DFT results

DFT-r2SCAN gives SrSc2IrO6 [P2_1] a theoretical band gap Eg of 0.3 eV.

r2SCAN+U gives Sr2LuMn2FeO9 [Pnma] (remark: the magnetic order is undecided) a largest atomic magnetic moment of 3.72 μB, a magnetisation μ0M of 0.76 T, a modulus of the electron spin polarization P(EF) of 100 % and an energy of the lowest non-ferromagnetic order relative to the ferromagnetic state of 3 meV per magnetic atom.

DFT-HSE06 predicts that BaMnO2 [Pna2_1] has a theoretical smallest direct band-gap energy Eg,dir of 2.85 eV.

DFT-r2SCAN predicts that Fe3CoAs4 [Pm] has a ΔHf of -0.1 eV/atom.

r2SCAN+rVV10 gives Mg2Cr2S5 [C2/m] (remark: the magnetic order is undecided) a net magnetic moment μ of 0.6 μB/atom.

the learned potential PET-MAD, at its own relaxed structure and not DFT's predicts that W21Ge16 [P-1] has a volume V after geometry optimisation with a machine-learned force field of 18.79 Å^3/atom, an E_f (MLIP energies, MLIP-relaxed geometries) of 0.140 eV/atom and a MLIP energy above competing phases (MLIP-relaxed structures) of 140 meV/atom.

DFT-r2SCAN predicts that Y4Co5Ru [C2] has an incompressibility of 91 GPa.

DFT-r2SCAN predicts that AgBI4 [I-4] has an incompressibility of 11 GPa.

DFT-r2SCAN gives Ba3Cd2Sc2As2O5 [I4/mmm] a shear modulus G of 50 GPa and a Young modulus of 124 GPa.

DFT-PBEsol gives the (110) face of Ta4Ir5As5 [I-4] a surface formation energy of 1.8 J/m2.

r2SCAN+U gives HgMnF4 [I4_1md] a largest atomic magnetic moment of 4.27 μB, a magnetisation μ0M of 0.00 T and an energy of the lowest non-ferromagnetic order relative to the ferromagnetic state of -12 meV per magnetic atom.

DFT-r2SCAN predicts that Ba8Sc2Cr4Hf5V2As2O20 [P4/mmm] has a ΔHf of -2.9 eV/atom.

the learned potential PET-MAD, at its own relaxed structure and not DFT's gives NbSi [Cmcm] a volume V after geometry optimisation with a machine-learned force field of 15.23 Å^3/atom, an E_f (MLIP energies, MLIP-relaxed geometries) of -0.664 eV/atom and a MLIP energy above competing phases (MLIP-relaxed structures) of -8 meV/atom.

DFT-r2SCAN gives the (221) surface of Rh2VIn [Fm-3m] a work function φ of 4.0 eV.

DFT-r2SCAN predicts that the (11-20) face of wurtzite beryllium selenide has an ionization potential of 6.2 eV.

DFT-r2SCAN gives CaSc2Rh3 [P4/mmm] a mass density of 6.92 g/cm3, an energy above the convex hull of competing phases of 3 meV/atom, an atomization energy per atom of 5.26 eV/atom and a DOS(EF) of 0.32 per eV per atom.